Relaxed structures from a DFT study of vanadium (V, which isn't a vacancy) on Al's site in Al4Sb3As (P-43m)

They can include metastable forms and reference structures, such as a clean host or a free molecule. Learned potentials proposed many of the starting structures, and made any amorphous part.

A periodic cell (Al23As6Sb18V, charge +2), relaxed in r2SCAN+rVV10:
48
Lattice="-6.0351 -6.0351 6.0351 -6.0351 6.0351 6.0351 -6.0351 0 -12.0703" pbc="T T T"
Sb -9.056 -0.019 -9.031
Al -7.485 1.413 -7.473
As -6.032 0.008 -6.029
Sb -9.036 3.021 -6.047
Sb -9.105 -3.065 -5.943
V -10.668 -4.651 -4.645
Al -10.624 1.453 -4.589
Al -4.608 1.466 -4.566
Al -7.452 -1.42 -4.548
Sb -11.951 -3.07 -3.067
Sb -15.062 -0.02 -3.021
Sb -9.051 0.018 -3.024
Sb -3.035 -0.001 -3.021
Sb -12.087 3.025 -3.008
Al -10.563 -1.416 -1.41
Al -4.593 -1.437 -1.441
Al -13.503 1.411 -1.449
Al -7.469 1.458 -1.439
Al -10.661 4.599 -1.447
Sb -9.049 -3.032 0.02
As -12.051 0.007 0
As -6.039 0 -0.002
Sb -9.037 3.054 -0.028
Al -13.501 -1.439 1.415
Al -10.589 1.463 1.429
Al -7.484 4.608 1.448
Al -1.483 -1.473 1.46
Al -7.467 -1.439 1.452
Al -4.604 1.435 1.462
Sb -12.082 -2.984 3.037
Sb -6.032 -3.039 3.013
Sb -9.046 0.001 3.009
Sb -15.124 0.098 2.978
Sb -12.047 3.01 3.005
Sb -6.053 3.018 3.01
Al -7.511 -4.575 4.569
Al -10.603 -1.438 4.597
Al -4.645 -1.443 4.592
Al -13.464 1.484 4.629
Al -7.492 1.455 4.58
Al -4.566 4.563 4.559
As -12.06 -0.007 6.04
As -6.037 0.019 6.037
Sb -9.068 3.013 6.026
As -6.05 6.007 6.015
Sb -9.058 -3.035 6.051
Al -7.467 -1.451 7.441
Al -10.607 1.436 7.48

A periodic cell (Al23As6Sb18V, atomic moments summing to 1.9 μB), relaxed in r2SCAN+rVV10 with forces of up to 0.11 eV/Å left:
48
Lattice="-6.0351 -6.0351 6.0351 -6.0351 6.0351 6.0351 -6.0351 0 -12.0703" pbc="T T T"
Sb -9.047 -0.002 -9.047
Al -10.617 -1.447 -7.468
Al -7.473 1.458 -7.487
Sb -9.041 -3.008 -6.002
As -12.067 0.008 -6.032
As -6.032 0.01 -6.041
Sb -9.046 3.022 -6.037
V -10.668 -4.644 -4.646
Al -13.501 -1.446 -4.581
Al -7.465 -1.428 -4.577
Al -10.617 1.453 -4.586
Al -4.594 1.459 -4.593
Sb -12.028 -3.012 -3.017
Sb -15.079 -0.002 -3.008
Sb -9.044 0.012 -3.013
Sb -3.032 -0.001 -3.034
Sb -12.07 3.023 -3.017
Al -10.622 4.6 -1.453
Al -10.604 -1.431 -1.431
Al -4.584 -1.447 -1.447
Al -13.513 1.458 -1.439
Al -7.476 1.458 -1.445
Sb -9.041 -3.011 0.011
As -12.066 0.006 0.005
As -6.032 0 -0.004
Sb -9.054 3.024 -0.006
Al -4.58 1.437 1.442
Al -10.616 1.452 1.448
Al -7.487 4.588 1.445
Al -13.517 -1.436 1.451
Al -7.47 -1.443 1.457
Sb -12.067 -3.008 3.022
Sb -6.029 -3.019 3.027
Sb -15.082 0.035 3.022
Sb -9.048 0.004 3.019
Sb -12.06 3.021 3.02
Sb -6.04 3.001 2.997
Al -7.503 -4.593 4.567
Al -10.612 -1.446 4.593
Al -7.481 1.449 4.59
Al -13.499 1.46 4.604
Al -4.589 4.561 4.564
Sb -9.044 -3.018 6.039
As -12.069 -0.006 6.041
Sb -9.072 2.999 6.036
As -6.085 5.979 5.984
Al -10.627 1.435 7.494
Al -7.509 4.561 7.481

A periodic cell (Al23As6Sb18V, charge -2, atomic moments summing to 2.8 μB), relaxed in r2SCAN+rVV10:
48
Lattice="-6.0351 -6.0351 6.0351 -6.0351 6.0351 6.0351 -6.0351 0 -12.0703" pbc="T T T"
Sb -9.033 0.012 -9.052
Al -7.46 1.516 -7.509
Al -10.557 -1.453 -7.442
As -6.027 0.041 -6.064
Sb -9.034 -3.014 -5.96
As -12.06 -0.007 -6.024
Sb -9.056 3.039 -6.021
V -10.741 -4.706 -4.737
Al -7.459 -1.41 -4.622
Al -10.619 1.463 -4.585
Al -4.587 1.465 -4.614
Al -13.474 -1.459 -4.523
Sb -3.039 -0.004 -3.055
Sb -11.981 -3.026 -3.014
Sb -6.042 -3.002 -3.011
Sb -15.068 0.009 -2.984
Sb -9.041 0.005 -3.016
Sb -12.058 3.039 -3.021
Al -4.572 -1.467 -1.453
Al -10.591 4.651 -1.487
Al -10.643 -1.419 -1.431
Al -13.522 1.509 -1.409
Al -7.482 1.456 -1.449
Sb -9.029 -2.994 0.001
As -12.079 0.026 0.023
As -6.03 -0.012 -0.015
Sb -9.072 3.019 -0.01
Al -4.573 1.421 1.423
Al -7.487 4.55 1.449
Al -7.464 -1.45 1.469
Al -13.552 -1.39 1.491
Al -10.627 1.458 1.463
Sb -12.068 -3.011 3.012
Sb -6.011 -3.012 3.049
Sb -9.051 0.001 3.032
Sb -15.09 0.103 3.018
Sb -6.022 2.969 2.986
Al -7.507 -4.608 4.559
Al -10.614 -1.467 4.605
Al -13.496 1.429 4.61
Al -7.469 1.444 4.604
Al -4.602 4.569 4.567
As -6.164 5.904 5.906
Sb -9.023 -3.016 6.052
As -12.064 -0.025 6.064
Sb -9.084 2.969 6.052
Al -10.631 1.416 7.515
Al -7.508 4.564 7.468

A periodic cell (Al23As6Sb18V, charge -1, atomic moments summing to 2.4 μB), relaxed in r2SCAN+rVV10:
48
Lattice="-6.0351 -6.0351 6.0351 -6.0351 6.0351 6.0351 -6.0351 0 -12.0703" pbc="T T T"
Sb -9.04 0.005 -9.045
Al -7.453 1.506 -7.514
Al -10.573 -1.455 -7.438
As -6.029 0.03 -6.06
As -12.059 0.001 -6.022
Sb -9.043 3.034 -6.029
Sb -9.046 -3.01 -5.942
V -10.745 -4.748 -4.743
Al -7.456 -1.413 -4.602
Al -10.611 1.46 -4.581
Al -4.597 1.472 -4.617
Al -13.474 -1.458 -4.536
Sb -3.054 0.005 -3.056
Sb -11.963 -3.023 -3.034
Sb -6.031 -3.003 -3.01
Sb -15.067 0.002 -2.984
Sb -9.036 0.014 -3.011
Sb -12.063 3.034 -3.013
Al -10.589 4.632 -1.474
Al -4.578 -1.452 -1.449
Al -10.623 -1.423 -1.434
Al -13.52 1.501 -1.407
Al -7.475 1.464 -1.447
Sb -9.029 -2.992 0.008
As -12.068 0.019 0.017
As -6.03 -0.003 -0.008
Sb -9.059 3.024 -0.005
Al -4.571 1.425 1.431
Al -7.49 4.58 1.45
Al -13.535 -1.404 1.485
Al -7.461 -1.444 1.468
Al -10.621 1.459 1.458
Sb -12.063 -3.002 3.019
Sb -6.014 -3.012 3.046
Sb -9.044 0.006 3.028
Sb -15.08 0.095 3.023
Sb -6.037 2.976 2.983
Al -7.525 -4.595 4.547
Al -10.609 -1.449 4.604
Al -13.494 1.448 4.613
Al -7.471 1.442 4.604
Al -4.6 4.545 4.551
As -6.197 5.887 5.889
Sb -9.091 2.972 6.042
Sb -9.03 -3.01 6.052
As -12.064 -0.011 6.059
Al -10.627 1.417 7.518
Al -7.529 4.542 7.479

A periodic cell (Al23As6Sb18V, charge +1, atomic moments summing to 1.2 μB), relaxed in r2SCAN+rVV10:
48
Lattice="-6.0351 -6.0351 6.0351 -6.0351 6.0351 6.0351 -6.0351 0 -12.0703" pbc="T T T"
Sb -9.054 0.001 -9.042
Al -7.48 1.445 -7.483
Sb -9.098 -3.014 -5.97
As -6.036 0.017 -6.035
Sb -9.042 3.03 -6.033
V -10.694 -4.656 -4.651
Al -13.499 -1.444 -4.596
Al -7.454 -1.423 -4.565
Al -10.628 1.46 -4.582
Al -4.607 1.468 -4.581
Sb -11.975 -3.016 -3.021
Sb -15.07 -0.006 -3.003
Sb -9.047 0.019 -3.019
Sb -3.037 0.003 -3.03
Sb -12.083 3.031 -3
Al -10.587 -1.408 -1.41
Al -4.586 -1.441 -1.444
Al -13.512 1.445 -1.423
Al -7.468 1.46 -1.436
Al -10.638 4.603 -1.436
Sb -9.044 -3.018 0.015
As -12.06 0.018 0.017
As -6.029 0.001 -0.004
Sb -9.049 3.033 -0.011
Al -13.517 -1.417 1.445
Al -4.59 1.441 1.448
Al -7.486 4.598 1.445
Al -1.48 -1.47 1.456
Al -7.463 -1.438 1.455
Al -10.601 1.461 1.45
Sb -12.079 -2.989 3.032
Sb -6.027 -3.022 3.026
Sb -9.047 0.001 3.018
Sb -15.126 0.066 3.022
Sb -12.053 3.02 3.018
Sb -6.046 3.01 2.999
Al -7.507 -4.583 4.564
Al -10.609 -1.438 4.6
Al -4.608 -1.429 4.605
Al -13.481 1.47 4.617
Al -7.487 1.457 4.585
Al -4.579 4.555 4.557
Sb -9.047 -3.02 6.047
As -12.063 -0.004 6.045
As -6.041 0.022 6.042
Sb -9.07 3.006 6.034
As -6.075 5.979 5.983
Al -10.616 1.437 7.495

A periodic cell (Al47As12Sb36V, charge +1, atomic moments summing to 1.3 μB), relaxed in r2SCAN+rVV10:
96
Lattice="6.0351 12.0703 6.0351 6.0351 6.0351 -12.0703 -6.0351 12.0703 -6.0351" pbc="T T T"
V 1.38 19.505 -16.717
Sb 3.013 12.074 -15.086
Sb -0.005 15.094 -15.084
Sb 3.002 18.16 -15.095
Al 4.577 13.522 -13.517
Al 1.439 16.678 -13.523
Al 4.59 19.562 -13.505
Sb 3.029 9.046 -12.064
As 0 12.069 -12.069
As 6.026 12.079 -12.074
Sb 3.003 15.103 -12.075
As -0.005 18.108 -12.057
As 6.028 18.106 -12.07
Sb 3.019 21.138 -12.055
As 6.034 24.149 -12.067
Al 4.601 10.618 -10.616
Al 1.445 13.511 -10.62
Al 7.475 13.513 -10.624
Al -1.453 16.658 -10.622
Al 4.579 16.66 -10.626
Al 1.445 19.555 -10.62
Al 7.469 19.554 -10.631
Al 4.595 22.704 -10.613
Al 7.479 25.593 -10.62
Sb 3.025 6.039 -9.058
Sb 3.016 12.063 -9.051
Sb -0.005 15.087 -9.051
Sb 6.026 15.09 -9.055
Sb 9.025 18.097 -9.075
Sb 6.06 9.044 -9.044
Sb 9.052 12.083 -9.044
Sb 3.012 18.109 -9.049
Sb 6.04 21.132 -9.042
Sb 3.014 24.145 -9.042
Al 4.591 7.482 -7.478
Al 1.434 10.624 -7.475
Al 7.485 10.639 -7.469
Al -1.457 13.518 -7.479
Al 4.58 13.509 -7.482
Al 1.444 16.651 -7.486
Al 7.47 16.655 -7.482
Al 4.586 19.549 -7.483
Al 1.444 22.691 -7.481
Al 7.492 22.691 -7.469
Al 4.592 25.588 -7.479
As 12.016 18.056 -6.085
As -0.004 6.037 -6.033
Sb -3.023 9.059 -6.037
Sb 3.014 9.057 -6.035
As -0.005 12.079 -6.031
As 6.025 12.07 -6.027
Sb -3.021 15.079 -6.004
Sb 3.019 15.089 -6.036
Sb 9.03 15.075 -6.037
As -0.003 18.102 -6.045
As 6.032 18.107 -6.033
Sb 3.018 21.127 -6.031
Al 1.438 7.485 -4.588
Al -1.465 10.642 -4.587
Al 4.581 10.619 -4.585
Al 1.441 13.52 -4.584
Al 7.47 13.509 -4.578
Al 10.597 16.634 -4.594
Al -1.446 16.674 -4.583
Al 4.585 16.658 -4.586
Al 1.448 19.538 -4.599
Al 7.482 19.547 -4.585
Al 4.587 22.701 -4.584
Sb -0.005 3.015 -3.011
Sb 3.002 6.033 -3.014
Sb -0.015 9.069 -3.02
Sb 6.027 9.053 -3.01
Sb 3.015 12.075 -3.018
Sb -0.003 15.098 -3.015
Sb 6.037 15.098 -3.01
Sb 3.021 18.111 -3.016
Sb -0.004 21.11 -3.04
Sb 6.033 21.125 -3.02
Sb 3.007 24.137 -3.014
Al 4.579 7.474 -1.452
Al 1.434 22.671 -1.471
Al 1.443 4.582 -1.433
Al 1.438 10.626 -1.45
Al 4.584 13.516 -1.447
Al 1.443 16.666 -1.444
Al 7.487 16.67 -1.444
Al -1.446 19.558 -1.446
Al 4.585 19.555 -1.44
Sb 3.007 9.054 -0.004
As 6.031 12.071 -0.001
Sb 3.016 15.097 0.001
Sb 9.045 15.088 0.003
Al 4.583 10.62 1.438
Al 7.478 13.511 1.449
Al 4.589 16.659 1.452
Al 4.556 13.496 4.558

A periodic cell (Al47As12Sb36V, atomic moments summing to 1.9 μB), relaxed in r2SCAN+rVV10:
96
Lattice="6.0351 12.0703 6.0351 6.0351 6.0351 -12.0703 -6.0351 12.0703 -6.0351" pbc="T T T"
Sb -0.002 15.09 -15.089
Al 1.449 16.669 -13.527
As 0.001 12.067 -12.07
Sb 3.016 15.091 -12.079
As -0.002 18.102 -12.071
Sb 3.016 21.122 -12.062
Al 4.6 10.612 -10.622
Al 1.449 13.517 -10.627
Al -1.448 16.655 -10.622
Al 4.584 16.655 -10.626
Al 1.445 19.549 -10.622
Al 4.589 22.693 -10.62
Sb 3.02 6.034 -9.052
Sb 6.078 9.049 -9.057
Sb -3.017 12.069 -9.05
Sb 3.021 12.064 -9.06
Sb -0.005 15.08 -9.052
Sb 6.029 15.083 -9.056
Sb 3.018 18.104 -9.054
Sb 6.036 21.123 -9.053
Sb 3.017 24.138 -9.052
Al 4.599 7.486 -7.49
Al 1.449 10.619 -7.485
Al 7.489 10.633 -7.469
Al -1.455 13.52 -7.471
Al 4.584 13.513 -7.484
Al 1.449 16.65 -7.488
Al 7.473 16.653 -7.485
Al 4.588 19.552 -7.484
Al 1.447 22.689 -7.483
Al 7.484 22.689 -7.48
Al 4.589 25.587 -7.483
As 0 6.032 -6.035
Sb 3.017 9.046 -6.039
Sb -3.019 9.054 -6.037
As 0.001 12.067 -6.038
As 6.028 12.068 -6.029
Sb -3.02 15.085 -5.993
Sb 3.017 15.085 -6.037
Sb 9.034 15.07 -6.044
As 0.007 18.102 -6.043
As 6.034 18.104 -6.035
Sb 3.019 21.123 -6.037
Sb 9.055 21.119 -6.036
Sb 3.018 27.156 -6.036
Al 1.444 7.481 -4.587
Al -1.457 10.635 -4.587
Al 4.583 10.615 -4.588
V -4.644 13.461 -4.646
Al 1.449 13.514 -4.59
Al 7.475 13.511 -4.582
Al 10.598 16.633 -4.596
Al -1.433 16.668 -4.582
Al 4.588 16.654 -4.589
Al 1.453 19.546 -4.596
Al 7.483 19.551 -4.587
Al 4.588 22.692 -4.586
Sb 0.001 3.014 -3.016
Sb 3.013 6.03 -3.015
Sb -0.009 9.056 -3.021
Sb 6.035 9.05 -3.02
Sb -3.022 12.112 -3.022
Sb 3.018 12.068 -3.018
Sb 0.009 15.087 -3.02
Sb 6.033 15.087 -3.016
Sb 3.019 18.103 -3.019
Sb -0.009 21.105 -3.036
Sb 6.035 21.12 -3.018
Al 4.588 7.479 -1.451
Al 1.446 10.62 -1.452
Al 1.44 22.668 -1.472
Al 1.451 4.577 -1.436
Al -1.448 7.48 -1.45
Al -1.438 13.528 -1.439
Al 4.586 13.517 -1.447
Al 1.45 16.659 -1.447
Al 7.484 16.657 -1.448
Al -1.448 19.547 -1.448
Al 4.587 19.552 -1.446
As 0 6.033 -0.001
Sb 3.015 9.048 -0.006
As -0.002 12.065 -0.003
As 6.036 12.069 -0.001
Sb 3.017 15.088 0
As 0.002 18.104 0.002
Al 1.446 7.482 1.446
Al 4.585 10.618 1.438
Al 1.439 13.52 1.438
Al 7.484 13.516 1.448
Al 4.59 16.654 1.449
Al 1.449 19.554 1.45
Sb 3.016 6.036 3.015
Sb 2.999 12.059 2.998
Sb 3.018 18.101 3.017
Al 4.564 13.507 4.563
As 5.979 12.012 5.979

A periodic cell (Al47As12Sb36V, charge -1, atomic moments summing to 2.4 μB), relaxed in r2SCAN+rVV10:
96
Lattice="6.0351 12.0703 6.0351 6.0351 6.0351 -12.0703 -6.0351 12.0703 -6.0351" pbc="T T T"
Sb 0.005 15.105 -15.091
Al 1.484 16.696 -13.549
Sb 3.032 9.05 -12.066
As 0.002 12.073 -12.072
Sb 3.012 15.087 -12.084
As 0.005 18.108 -12.083
Sb 3.028 21.136 -12.072
Al 4.626 10.591 -10.587
Al 1.453 13.518 -10.625
Al -1.438 16.665 -10.629
Al 4.583 16.652 -10.633
Al 1.453 19.558 -10.638
Al 4.589 22.697 -10.617
Sb 3.031 6.04 -9.053
Sb 6.13 9.038 -9.064
Sb 0.003 9.055 -9.052
Sb 3.017 12.057 -9.061
Sb -0.006 15.077 -9.06
Sb 6.026 15.078 -9.062
Sb 3.02 18.108 -9.06
Sb 0.002 21.12 -9.057
Sb -3.018 12.076 -9.039
Sb 6.043 21.128 -9.049
Sb 3.02 24.149 -9.047
Al 4.622 7.519 -7.511
Al 1.443 10.63 -7.475
Al 7.466 10.63 -7.469
Al 4.578 13.51 -7.486
Al 1.451 16.648 -7.5
Al 7.471 16.648 -7.49
Al 4.589 19.555 -7.486
Al 1.448 22.693 -7.484
Al 7.494 22.692 -7.472
Al 4.597 25.603 -7.485
Al -1.474 13.554 -7.449
As 0.019 18.105 -6.06
Sb 3.017 3.02 -6.032
As -0.002 6.037 -6.033
Sb 3.012 9.042 -6.043
Sb -3.022 9.07 -6.031
As -0.01 12.074 -6.032
As 6.012 12.068 -6.019
Sb 9.007 15.045 -6.043
Sb 3.015 15.085 -6.035
As 6.036 18.104 -6.035
Sb 3.027 21.132 -6.036
Sb -3.024 15.075 -5.94
V -4.735 13.373 -4.739
Al 1.447 7.482 -4.583
Al 4.572 10.612 -4.587
Al -1.478 10.662 -4.554
Al 1.435 13.522 -4.584
Al 7.453 13.5 -4.577
Al 10.572 16.61 -4.61
Al -1.43 16.668 -4.605
Al 4.587 16.657 -4.587
Al 1.46 19.536 -4.616
Al 7.49 19.553 -4.587
Al 4.589 22.706 -4.579
Sb -0.007 21.081 -3.064
Sb 0.004 3.014 -3.002
Sb -3.017 6.038 -3.017
Sb 3.011 6.022 -3.019
Sb -0.013 9.053 -3.027
Sb 3.012 12.072 -3.017
Sb -3.033 12.168 -3.035
Sb 0.002 15.101 -3.008
Sb 6.035 15.096 -3.009
Sb -3.012 18.09 -3.014
Sb 3.025 18.113 -3.015
Al 4.586 7.475 -1.459
Al 1.44 10.616 -1.454
Al -1.455 19.547 -1.455
Al 1.425 22.646 -1.497
Al 1.486 4.555 -1.41
Al -1.439 7.476 -1.442
Al -1.443 13.51 -1.445
Al 4.584 13.52 -1.446
Al 1.455 16.662 -1.446
Al 7.491 16.67 -1.447
Al 4.585 19.567 -1.438
As 0.005 6.021 0.002
Sb 3.01 9.042 -0.01
As 0 12.064 -0.002
As 6.035 12.069 0
Sb 3.022 15.093 0.008
As 0.002 18.109 0.002
Al 4.58 10.613 1.435
Al 1.43 13.517 1.43
Al 1.448 19.562 1.449
Al 1.452 7.465 1.452
Al 7.483 13.518 1.456
Al 4.598 16.656 1.46
Sb 2.979 12.057 2.979
Al 4.542 13.493 4.544
As 5.879 11.91 5.881

A periodic cell (Al23As6Sb18V, charge +1, net moment 1 μB), relaxed in HSE06:
48
Lattice="-6.0351 -6.0351 6.0351 -6.0351 6.0351 6.0351 -6.0351 0 -12.0703" pbc="T T T"
Sb -9.056 -0.003 -9.039
Al -7.472 1.438 -7.489
Sb -9.083 -2.994 -5.963
As -12.071 0.028 -6.03
As -6.035 0.016 -6.024
Sb -9.035 3.024 -6.042
V -10.686 -4.661 -4.66
Al -10.62 1.464 -4.577
Al -4.598 1.475 -4.574
Al -7.459 -1.419 -4.546
Sb -11.981 -3.004 -3.03
Sb -15.07 -0.014 -3.012
Sb -9.048 0.024 -3.011
Sb -3.036 0.001 -3.028
Sb -12.09 3.025 -2.995
Al -10.575 -1.418 -1.411
Al -4.586 -1.442 -1.442
Al -13.527 1.437 -1.423
Al -7.474 1.467 -1.441
Al -10.645 4.599 -1.436
Sb -9.041 -3.014 0.023
As -12.057 0.017 0.011
As -6.036 0.004 -0.002
Sb -9.05 3.038 -0.009
Al -13.518 -1.424 1.433
Al -4.59 1.444 1.449
Al -7.488 4.598 1.448
Al -1.486 -1.477 1.463
Al -7.469 -1.444 1.459
Al -10.598 1.463 1.454
Sb -12.081 -2.983 3.028
Sb -6.028 -3.024 3.023
Sb -9.043 0.002 3.019
Sb -15.108 0.055 3.029
Sb -12.053 3.02 3.02
Sb -6.048 3.009 2.999
Al -7.512 -4.574 4.562
Al -10.607 -1.439 4.594
Al -4.616 -1.439 4.602
Al -13.486 1.483 4.62
Al -7.491 1.461 4.585
Al -4.576 4.55 4.554
Sb -9.052 -3.02 6.045
As -12.064 -0.002 6.043
Sb -9.069 3.009 6.033
As -6.08 5.974 5.983
Al -7.465 -1.449 7.46
Al -10.613 1.442 7.492

A periodic cell (Al23As6Sb18V, net moment 2 μB), relaxed in HSE06:
48
Lattice="-6.0351 -6.0351 6.0351 -6.0351 6.0351 6.0351 -6.0351 0 -12.0703" pbc="T T T"
Sb -9.047 -0.002 -9.047
Al -10.614 -1.45 -7.471
Al -7.477 1.461 -7.491
Sb -9.041 -3.008 -6.002
As -12.067 0.008 -6.032
As -6.032 0.01 -6.041
Sb -9.046 3.023 -6.037
V -10.665 -4.641 -4.642
Al -13.504 -1.449 -4.577
Al -7.469 -1.431 -4.573
Al -10.613 1.456 -4.582
Al -4.59 1.461 -4.59
Sb -12.027 -3.012 -3.017
Sb -15.079 -0.002 -3.008
Sb -9.044 0.012 -3.013
Sb -3.032 0 -3.034
Sb -12.07 3.023 -3.017
Al -4.581 -1.45 -1.451
Al -10.619 4.597 -1.457
Al -10.6 -1.434 -1.435
Al -13.516 1.461 -1.443
Al -7.479 1.46 -1.448
Sb -9.041 -3.01 0.011
As -12.066 0.006 0.005
As -6.032 0 -0.004
Sb -9.054 3.025 -0.007
Al -4.576 1.439 1.446
Al -7.49 4.585 1.448
Al -13.52 -1.439 1.455
Al -7.474 -1.446 1.461
Al -10.613 1.455 1.451
Sb -12.067 -3.008 3.022
Sb -6.029 -3.019 3.027
Sb -15.082 0.035 3.022
Sb -9.048 0.004 3.019
Sb -12.059 3.021 3.02
Sb -6.04 3.001 2.998
Al -7.506 -4.591 4.563
Al -10.609 -1.449 4.589
Al -13.503 1.463 4.601
Al -7.484 1.452 4.587
Al -4.586 4.558 4.56
Sb -9.044 -3.017 6.039
As -12.069 -0.006 6.041
Sb -9.072 2.999 6.036
As -6.085 5.979 5.984
Al -10.623 1.437 7.498
Al -7.512 4.559 7.484

A periodic cell (Al23As6Sb18V, charge -1, net moment 3 μB), relaxed in HSE06:
48
Lattice="-6.0351 -6.0351 6.0351 -6.0351 6.0351 6.0351 -6.0351 0 -12.0703" pbc="T T T"
Sb -9.04 0.013 -9.05
Al -7.454 1.516 -7.516
Al -10.561 -1.457 -7.441
As -6.026 0.034 -6.063
As -12.058 -0.004 -6.022
Sb -9.042 3.033 -6.024
Sb -9.036 -2.998 -5.942
V -10.743 -4.742 -4.739
Al -7.457 -1.411 -4.603
Al -10.609 1.461 -4.581
Al -4.59 1.472 -4.619
Al -13.476 -1.459 -4.526
Sb -3.05 0.002 -3.059
Sb -11.967 -3.012 -3.023
Sb -6.04 -3.002 -3.011
Sb -15.071 0.009 -2.985
Sb -9.039 0.01 -3.011
Sb -12.057 3.029 -3.014
Al -4.577 -1.458 -1.454
Al -7.479 1.466 -1.451
Al -10.584 4.628 -1.476
Al -10.626 -1.423 -1.432
Al -13.525 1.511 -1.407
Sb -9.031 -2.992 0.004
As -12.071 0.024 0.021
As -6.03 -0.006 -0.011
Sb -9.066 3.017 -0.003
Al -4.57 1.431 1.426
Al -7.492 4.571 1.447
Al -13.536 -1.407 1.492
Al -7.465 -1.449 1.468
Al -10.622 1.46 1.467
Sb -12.059 -3.007 3.014
Sb -6.014 -3.006 3.048
Sb -9.045 0.002 3.029
Sb -15.072 0.086 3.033
Sb -6.035 2.976 2.983
Al -7.528 -4.593 4.543
Al -4.596 4.54 4.549
Al -10.609 -1.455 4.602
Al -13.498 1.446 4.611
Al -7.472 1.444 4.602
As -6.207 5.874 5.877
Sb -9.089 2.974 6.043
Sb -9.027 -3.006 6.053
As -12.063 -0.01 6.061
Al -10.629 1.425 7.52
Al -7.53 4.536 7.482

A periodic cell (Al23As6Sb18V, charge +2), relaxed in HSE06:
48
Lattice="-6.0351 -6.0351 6.0351 -6.0351 6.0351 6.0351 -6.0351 0 -12.0703" pbc="T T T"
Sb -9.06 -0.027 -9.027
Al -7.485 1.405 -7.478
As -6.036 0.005 -6.024
Sb -9.032 3.017 -6.05
Sb -9.098 -3.065 -5.937
V -10.665 -4.648 -4.646
Al -10.62 1.458 -4.586
Al -4.603 1.468 -4.56
Al -7.456 -1.425 -4.53
Sb -11.95 -3.073 -3.07
Sb -15.062 -0.029 -3.026
Sb -9.049 0.026 -3.02
Sb -3.031 -0.003 -3.017
Sb -12.089 3.018 -3.003
Al -13.51 1.402 -1.45
Al -10.547 -1.424 -1.416
Al -4.593 -1.439 -1.442
Al -7.471 1.465 -1.441
Al -10.668 4.595 -1.448
Sb -9.05 -3.034 0.023
As -12.047 0.001 -0.006
As -6.039 0.004 0
Sb -9.04 3.057 -0.029
Al -13.507 -1.44 1.406
Al -10.585 1.464 1.43
Al -7.488 4.608 1.447
Al -1.483 -1.479 1.471
Al -7.472 -1.442 1.452
Al -4.602 1.44 1.468
Sb -12.088 -2.978 3.029
Sb -6.033 -3.039 3.008
Sb -9.044 0.003 3.01
Sb -15.128 0.103 2.98
Sb -12.041 3.009 3.006
Sb -6.055 3.026 3.009
Al -7.514 -4.562 4.565
Al -4.652 -1.456 4.596
Al -10.605 -1.438 4.588
Al -13.466 1.499 4.627
Al -7.494 1.461 4.577
Al -4.559 4.556 4.558
Sb -9.066 -3.033 6.047
As -12.062 -0.004 6.036
As -6.037 0.021 6.037
Sb -9.062 3.02 6.025
As -6.044 6.016 6.021
Al -7.467 -1.461 7.432
Al -10.603 1.441 7.477

A periodic cell (Al23As6Sb18V, charge +2), relaxed in HSE06 with forces of up to 0.13 eV/Å left:
48
Lattice="-6.0351 -6.0351 6.0351 -6.0351 6.0351 6.0351 -6.0351 0 -12.0703" pbc="T T T"
Sb -9.055 -0.016 -9.04
Al -7.481 1.423 -7.487
Sb -9.071 -3.034 -5.956
As -12.071 0.026 -6.032
As -6.026 0.008 -6.045
Sb -9.027 3.017 -6.043
V -10.685 -4.668 -4.657
Al -13.495 -1.43 -4.606
Al -10.617 1.464 -4.587
Al -4.605 1.458 -4.572
Al -7.444 -1.398 -4.549
Sb -11.98 -3.035 -3.045
Sb -15.078 -0.019 -3.016
Sb -9.048 0.023 -3.018
Sb -3.033 -0.002 -3.022
Sb -12.082 3.015 -3.005
Al -10.641 4.607 -1.46
Al -10.58 -1.403 -1.417
Al -4.592 -1.432 -1.446
Al -13.506 1.419 -1.442
Al -7.481 1.471 -1.445
Sb -9.042 -3.042 0.011
As -12.06 0.006 0.011
As -6.039 0.011 -0.014
Sb -9.045 3.049 -0.017
Al -13.507 -1.434 1.435
Al -10.592 1.468 1.434
Al -7.491 4.608 1.441
Al -7.464 -1.418 1.453
Al -4.6 1.437 1.454
Sb -12.071 -3.001 3.029
Sb -6.033 -3.038 3.024
Sb -9.049 0.005 3.015
Sb -15.094 0.053 2.992
Sb -12.058 3.003 3.01
Sb -6.051 3.015 2.994
Al -7.502 -4.597 4.574
Al -10.613 -1.432 4.595
Al -4.624 -1.426 4.603
Al -13.476 1.455 4.61
Al -7.483 1.464 4.581
Al -4.569 4.55 4.558
Sb -9.042 -3.034 6.047
As -12.061 -0.004 6.046
Sb -9.084 2.996 6.023
As -6.072 5.961 6.01
Al -10.613 1.434 7.489
Al -7.531 4.544 7.496

A periodic cell (Al23As6Sb18V, charge -2, net moment 4 μB), relaxed in HSE06:
48
Lattice="-6.0351 -6.0351 6.0351 -6.0351 6.0351 6.0351 -6.0351 0 -12.0703" pbc="T T T"
Sb -9.027 0.021 -9.058
Al -7.454 1.526 -7.516
Al -10.542 -1.454 -7.448
As -6.022 0.042 -6.068
Sb -9.033 -3.004 -5.958
As -12.057 -0.014 -6.023
Sb -9.051 3.037 -6.02
V -10.751 -4.698 -4.737
Al -7.463 -1.411 -4.626
Al -10.616 1.469 -4.585
Al -4.582 1.467 -4.618
Al -13.479 -1.46 -4.513
Sb -3.041 -0.004 -3.058
Sb -11.983 -3.011 -3.008
Sb -6.052 -3.001 -3.011
Sb -15.072 0.015 -2.979
Sb -9.047 -0.001 -3.017
Sb -12.055 3.035 -3.018
Al -4.572 -1.473 -1.458
Al -7.486 1.455 -1.455
Al -10.581 4.644 -1.489
Al -10.649 -1.419 -1.428
Al -13.532 1.52 -1.403
Sb -9.03 -2.992 -0.004
As -12.082 0.032 0.03
As -6.028 -0.013 -0.017
Sb -9.075 3.009 -0.005
Al -4.567 1.427 1.42
Al -7.467 -1.455 1.467
Al -13.556 -1.394 1.5
Al -10.628 1.459 1.474
Al -7.49 4.547 1.45
Sb -12.064 -3.016 3.01
Sb -9.047 -0.002 3.033
Sb -15.086 0.095 3.023
Sb -6.021 2.967 2.986
Sb -6.014 -3.006 3.051
Al -7.507 -4.613 4.556
Al -10.612 -1.469 4.602
Al -13.504 1.422 4.606
Al -7.468 1.442 4.605
Al -4.6 4.564 4.567
As -6.172 5.892 5.896
Sb -9.019 -3.013 6.047
As -12.062 -0.023 6.067
Sb -9.083 2.971 6.053
Al -10.63 1.421 7.521
Al -7.504 4.561 7.47
